Computed values

NaLuF4 (P4/mmm) / r²SCAN / volume per atom 13 Å3/atom
antifluorite K2S / r2SCAN+rVV10 / net magnetization 0.0 Bohr magnetons per atom
SrDy2O4 (Pnma) / HSE06 / volume per atom 15 Å3/atom
ThSi2 (I4_1/amd) / r2SCAN+rVV10 / crystal density 7.83 g/cm^3 / decomposition energy ΔEd (compound minus competing phases) 14 meV/atom / E_coh 5.96 eV per atom / electronic density of states at the Fermi level N(EF) 0.68 per eV per atom; vs experiment: density 7.96 g/cm³ (α)